Simulation summary

* third intermediate in the aqueous cleavage of the Si-N bond of Si(OSiH3)(NH2)2-NHSiH3 (a cluster model of silicon oxynitride) by H3PO4 with H3O⁺, 3 further explicit waters, etchant at 1 mol/L, its parts already together, associative path; at this point: adduct: ωB97M-V/SMD//B3LYP-D4 Wiberg bond order (WBO) of the silicon–nitrogen bond to the leaving group 0.68, q_IAO(central Si) 1.74 e, charge of the departing N atom in the intrinsic atomic orbital basis -1.19 e
* the second intermediate in the aqueous cleavage of the Si-N bond of Si(NHSiH3)2(NH2)-NHSiH3 (a cluster model of silicon nitride) by HF, 3 further explicit waters, etchant at 1 mol/L, associative path; at this point: adduct: ωB97M-V/SMD//B3LYP-D4 Wiberg bond order (WBO) of the silicon–nitrogen bond to the leaving group 0.80, charge of the departing N atom in the intrinsic atomic orbital basis -1.17 e
* the third intermediate in the aqueous cleavage of the Si-N bond of Si(NHSiH3)2(NH2)-NH2 (a cluster model of silicon nitride) by H2PO4⁻, 3 further explicit waters, etchant at 1 mol/L, associative path; at this point: adduct: ωB97M-V/SMD//B3LYP-D4 Wiberg bond order (WBO) of the silicon–nitrogen bond to the leaving group 0.45, q_IAO(central Si) 1.73 e, charge of the departing N atom in the intrinsic atomic orbital basis -0.77 e, Wiberg bond index (WBI) for the new Si-O bond 0.67
* third saddle point along the aqueous acidic hydrolysis path of the Si-N bond of Si(NH₂)₂(OH)-NHSiH₃ (cluster model for silicon nitride) with H₃O⁺, 1 further explicit water, etchant at 1 mol/L, associative path; at this point: 2 H transfers: ωB97M-V/SMD//B3LYP-D4 Wiberg bond order (WBO) of the silicon–nitrogen bond to the leaving group 0.53, q_IAO(central Si) 1.82 e, charge of the departing N atom in the intrinsic atomic orbital basis -1.00 e
* third transition state for Si–N bond cleavage by aqueous HF in the silicon nitride cluster model SiF₃-N(SiH₃)₂, 2 further explicit waters, etchant at 1 mol/L, associative path; at this point: Si-O forms: ωB97M-V/SMD//B3LYP-D4 Wiberg bond order (WBO) of the silicon–nitrogen bond to the leaving group 0.47, q_IAO(central Si) 2.04 e, charge of the departing N atom in the intrinsic atomic orbital basis -1.11 e, Wiberg bond order of the Si–O bond being formed 0.05
* second transition state for cleavage of the Si–N bond in the SiCN cluster model SiF₃-N(CH₃)₂ by OH⁻ in water, 3 further explicit waters, etchant at 1 mol/L, associative path; at this point: H transfer: ωB97M-V/SMD//B3LYP-D4 Wiberg bond order (WBO) of the silicon–nitrogen bond to the leaving group 0.57, q_IAO(central Si) 1.97 e, charge of the departing N atom in the intrinsic atomic orbital basis -0.59 e
* first transition state for NH₃-assisted hydrolysis of the Si–N bond in the silicon nitride cluster model Si(NH₂)₂F-N(SiH₃)₂ in aqueous solution, 3 further explicit waters, etchant at 1 mol/L, associative path; at this point: Si-O forms: ωB97M-V/SMD//B3LYP-D4 Wiberg bond order (WBO) of the silicon–nitrogen bond to the leaving group 0.75, q_IAO(central Si) 1.83 e, charge of the departing N atom in the intrinsic atomic orbital basis -1.33 e, Wiberg bond order of the Si–O bond being formed 0.08
* the second transition state in the aqueous cleavage of the Si-N bond of Si(NHSiH3)(OH)2-NHSiH3 (a cluster model of silicon nitride) by two HF, 3 further explicit waters, etchant at 1 mol/L, its parts already together, associative path; at this point: Si-N breaks: ωB97M-V/SMD//B3LYP-D4 Wiberg bond order (WBO) of the silicon–nitrogen bond to the leaving group 0.14, q_IAO(central Si) 1.91 e, charge of the departing N atom in the intrinsic atomic orbital basis -0.99 e
* second saddle point on the pathway for aqueous-phase Si–N cleavage by HF in a Si(NH₂)₂(OH)–NHSiH₃ cluster representing silicon nitride, 4 further explicit waters, etchant at 1 mol/L, associative path; at this point: H transfer: ωB97M-V/SMD//B3LYP-D4 Wiberg bond order (WBO) of the silicon–nitrogen bond to the leaving group 0.55, q_IAO(central Si) 1.82 e, charge of the departing N atom in the intrinsic atomic orbital basis -1.04 e
* first intermediate in the aqueous cleavage of the Si-N bond of Si(CH2SiH3)(OH)2-NHSiH3 (a cluster model of SiCN) by F⁻ with NH4⁺, 3 further explicit waters, etchant at 1 mol/L, its parts already together, associative path; at this point: adduct: ωB97M-V/SMD//B3LYP-D4 Wiberg bond order (WBO) of the silicon–nitrogen bond to the leaving group 0.75, q_IAO(central Si) 1.75 e, charge of the departing N atom in the intrinsic atomic orbital basis -1.17 e, Wiberg bond index (WBI) for the new Si-F bond 0.36
* sixth transition state in the aqueous cleavage of the Si-N bond of SiF3-NHSiF3 (a cluster model of silicon nitride) by HF2⁻, 3 further explicit waters, etchant at 1 mol/L, associative path; at this point: Si-N breaks: ωB97M-V/SMD//B3LYP-D4 Wiberg bond order (WBO) of the silicon–nitrogen bond to the leaving group 0.08, q_IAO(central Si) 2.02 e, charge of the departing N atom in the intrinsic atomic orbital basis -1.03 e
* the first transition state in the aqueous cleavage of the Si-N bond of Si(OSiH3)3-NHSiH3 (a cluster model of silicon oxynitride) by OH⁻ with N(CH3)4⁺, 3 further explicit waters, etchant at 1 mol/L, its parts already together, associative path; at this point: Si-O forms: ωB97M-V/SMD//B3LYP-D4 Wiberg bond order (WBO) of the silicon–nitrogen bond to the leaving group 0.79, q_IAO(central Si) 1.84 e, charge of the departing N atom in the intrinsic atomic orbital basis -1.17 e, Wiberg bond order of the Si–O bond being formed 0.15
* first intermediate in the aqueous cleavage of the Si-N bond of Si(NHSiH3)2F-NHSiH3 (a cluster model of silicon nitride) by HF with H3PO4, 3 further explicit waters, etchant at 1 mol/L, its parts already together, associative path; at this point: adduct: ωB97M-V/SMD//B3LYP-D4 Wiberg bond order (WBO) of the silicon–nitrogen bond to the leaving group 0.79, charge of the departing N atom in the intrinsic atomic orbital basis -1.17 e
* second TS in the cleavage of the Si-N bond of Si(OH)₃-NHSi(OH)₃ by HF with HCl in water (cluster model of Si₃N₄), 3 further explicit waters, etchant at 1 mol/L, its parts already together, associative path; at this point: Si-N breaks: ωB97M-V/SMD//B3LYP-D4 Wiberg bond order (WBO) of the silicon–nitrogen bond to the leaving group 0.22, q_IAO(central Si) 1.94 e, charge of the departing N atom in the intrinsic atomic orbital basis -1.01 e
* first transition state for H₃PO₄-assisted hydrolysis of the Si–N bond in the silicon nitride cluster model Si(OH)₃-NHSi(NH₂)₃ in aqueous solution, 3 further explicit waters, etchant at 1 mol/L, associative path; at this point: Si-O forms: ωB97M-V/SMD//B3LYP-D4 Wiberg bond order (WBO) of the silicon–nitrogen bond to the leaving group 0.72, q_IAO(central Si) 1.85 e, charge of the departing N atom in the intrinsic atomic orbital basis -1.20 e, Wiberg bond order of the Si–O bond being formed 0.21
* fourth transition state (TS4) of HF attack on the Si-N bond of the silicon nitride model cluster SiF₃-NHSi(NH₂)₃ in water, 3 further explicit waters, etchant at 1 mol/L, associative path; at this point: Si-N breaks: ωB97M-V/SMD//B3LYP-D4 Wiberg bond order (WBO) of the silicon–nitrogen bond to the leaving group 0.06, q_IAO(central Si) 2.03 e, charge of the departing N atom in the intrinsic atomic orbital basis -1.03 e
* second intermediate in the aqueous cleavage of the Si-N bond of Si(NHSiH3)(NH2)2-NH2 (a cluster model of silicon nitride) by OH⁻ with N(CH3)4⁺, 3 further explicit waters, etchant at 1 mol/L, its parts already together, associative path; at this point: adduct: ωB97M-V/SMD//B3LYP-D4 Wiberg bond order (WBO) of the silicon–nitrogen bond to the leaving group 0.72, q_IAO(central Si) 1.71 e, charge of the departing N atom in the intrinsic atomic orbital basis -1.01 e, Wiberg bond index (WBI) for the new Si-O bond 0.56
* first transition state of wet H₃PO₄ etching of the Si-N bond in Si(OH)F₂-NHSiH₃, a silicon nitride cluster model, with H₃O⁺ in the solution, 3 further explicit waters, etchant at 1 mol/L, its parts already together, associative path; at this point: Si-O forms: ωB97M-V/SMD//B3LYP-D4 Wiberg bond order (WBO) of the silicon–nitrogen bond to the leaving group 0.84, q_IAO(central Si) 1.97 e, charge of the departing N atom in the intrinsic atomic orbital basis -1.20 e, Wiberg bond order of the Si–O bond being formed 0.18
* second transition state for cleavage of the Si–N bond in the SiCN cluster model SiF₃-NHCH₃ by OH⁻ in water, 3 further explicit waters, etchant at 1 mol/L, associative path; at this point: 2 H transfers: ωB97M-V/SMD//B3LYP-D4 Wiberg bond order (WBO) of the silicon–nitrogen bond to the leaving group 0.83, q_IAO(central Si) 1.96 e, charge of the departing N atom in the intrinsic atomic orbital basis -0.88 e
* third intermediate in the aqueous cleavage of the Si-N bond of Si(NH2)F2-N(SiH3)2 (a cluster model of silicon nitride) by HF2⁻ with NH4⁺, 3 further explicit waters, etchant at 1 mol/L, its parts already together, associative path; at this point: adduct: ωB97M-V/SMD//B3LYP-D4 Wiberg bond order (WBO) of the silicon–nitrogen bond to the leaving group 0.60, q_IAO(central Si) 1.91 e, charge of the departing N atom in the intrinsic atomic orbital basis -1.33 e
* first transition state in the aqueous cleavage of the Si-N bond of Si(OH)2F-NHSiH3 (a cluster model of silicon nitride) by two HF, 3 further explicit waters, etchant at 1 mol/L, its parts already together, associative path; at this point: Si-F forms: ωB97M-V/SMD//B3LYP-D4 Wiberg bond order (WBO) of the silicon–nitrogen bond to the leaving group 0.57, q_IAO(central Si) 1.96 e, charge of the departing N atom in the intrinsic atomic orbital basis -0.98 e, Wiberg bond order of the Si–F bond being formed 0.15
* third transition state in the aqueous cleavage of the Si-N bond of Si(NH2)(OH)2-NH2 (a cluster model of silicon nitride) by HF with H3PO4, 3 further explicit waters, etchant at 1 mol/L, its parts already together, associative path; at this point: Si-O breaks: ωB97M-V/SMD//B3LYP-D4 Wiberg bond order (WBO) of the silicon–nitrogen bond to the leaving group 0.48, q_IAO(central Si) 1.88 e, charge of the departing N atom in the intrinsic atomic orbital basis -0.77 e
* first transition state in the aqueous cleavage of the Si-N bond of SiCl(OH)2-NHSiH3 (a cluster model of nitride with leftover Cl) by H2PO4⁻, 3 further explicit waters, etchant at 1 mol/L, associative path; at this point: Si-O forms: ωB97M-V/SMD//B3LYP-D4 Wiberg bond order (WBO) of the silicon–nitrogen bond to the leaving group 0.78, q_IAO(central Si) 1.71 e, charge of the departing N atom in the intrinsic atomic orbital basis -1.19 e, Wiberg bond order of the Si–O bond being formed 0.19
* the second transition state in the aqueous cleavage of the Si-N bond of Si(NH2)3-NH2 (a cluster model of silicon nitride) by F⁻, 3 further explicit waters, etchant at 1 mol/L, associative path; at this point: H transfer: ωB97M-V/SMD//B3LYP-D4 Wiberg bond order (WBO) of the silicon–nitrogen bond to the leaving group 0.72, charge of the departing N atom in the intrinsic atomic orbital basis -1.02 e
* the fifth transition state in the aqueous cleavage of the Si-N bond of Si(NHSiH3)F2-NHSiH3 (a cluster model of silicon nitride) by two HF, 3 further explicit waters, etchant at 1 mol/L, its parts already together, associative path; at this point: 2 H transfers: ωB97M-V/SMD//B3LYP-D4 Wiberg bond order (WBO) of the silicon–nitrogen bond to the leaving group 0.46, q_IAO(central Si) 1.91 e, charge of the departing N atom in the intrinsic atomic orbital basis -0.92 e
* intermediate in the aqueous cleavage of the Si-N bond of Si(OH)3-NHSiH3 (a cluster model of silicon nitride) by water, 1 further explicit water, in pure water, associative path; at this point: adduct: ωB97M-V/SMD//B3LYP-D4 Wiberg bond order (WBO) of the silicon–nitrogen bond to the leaving group 0.38, q_IAO(central Si) 1.86 e, charge of the departing N atom in the intrinsic atomic orbital basis -0.94 e
* second intermediate in the aqueous cleavage of the Si-N bond of Si(NH2)2(OH)-NH2 (a cluster model of silicon nitride) by HO2⁻ (keeping its O-O bond), 3 further explicit waters, etchant at 1 mol/L, associative path; at this point: adduct: ωB97M-V/SMD//B3LYP-D4 Wiberg bond order (WBO) of the silicon–nitrogen bond to the leaving group 0.37, q_IAO(central Si) 1.74 e, charge of the departing N atom in the intrinsic atomic orbital basis -0.77 e
* third transition state in the aqueous cleavage of the Si-N bond of Si(OH)2F-NHSiH3 (a cluster model of silicon nitride) by HF with H3PO4, 3 further explicit waters, etchant at 1 mol/L, its parts already together, associative path; at this point: Si-O breaks: ωB97M-V/SMD//B3LYP-D4 Wiberg bond order (WBO) of the silicon–nitrogen bond to the leaving group 0.47, q_IAO(central Si) 1.91 e, charge of the departing N atom in the intrinsic atomic orbital basis -0.93 e
* the second transition state in the aqueous cleavage of the Si-N bond of Si(NH2)(OH)2-NH2 (a cluster model of silicon nitride) by water (helped by H3PO4), 3 further explicit waters, etchant at 1 mol/L, associative path; at this point: 2 H transfers: ωB97M-V/SMD//B3LYP-D4 Wiberg bond order (WBO) of the silicon–nitrogen bond to the leaving group 0.70, q_IAO(central Si) 1.83 e, charge of the departing N atom in the intrinsic atomic orbital basis -0.99 e
* the first intermediate in the aqueous cleavage of the Si-N bond of SiF3-N(SiH3)2 (a cluster model of silicon nitride) by H3PO4, no further explicit waters, etchant at 1 mol/L, associative path; at this point: adduct: ωB97M-V/SMD//B3LYP-D4 Wiberg bond order (WBO) of the silicon–nitrogen bond to the leaving group 0.77, q_IAO(central Si) 1.98 e, charge of the departing N atom in the intrinsic atomic orbital basis -1.34 e, Wiberg bond index (WBI) for the new Si-O bond 0.41
* first transition state for NH₃-assisted hydrolysis of the Si–N bond in the silicon nitride cluster model Si(NHSiH₃)₂(NH₂)-NHSiH₃ in aqueous solution, 3 further explicit waters, etchant at 1 mol/L, associative path; at this point: Si-O forms and H transfer: ωB97M-V/SMD//B3LYP-D4 Wiberg bond order (WBO) of the silicon–nitrogen bond to the leaving group 0.74, q_IAO(central Si) 1.68 e, charge of the departing N atom in the intrinsic atomic orbital basis -1.17 e, Wiberg bond order of the Si–O bond being formed 0.41
* silicon nitride cluster model Si(NH₂)(OH)₂-N(SiH₃)₂ in the second intermediate state of its Si–N bond-breaking reaction with aqueous H₂PO₄⁻, 3 further explicit waters, etchant at 1 mol/L, associative path; at this point: adduct: ωB97M-V/SMD//B3LYP-D4 Wiberg bond order (WBO) of the silicon–nitrogen bond to the leaving group 0.40, q_IAO(central Si) 1.84 e, charge of the departing N atom in the intrinsic atomic orbital basis -1.11 e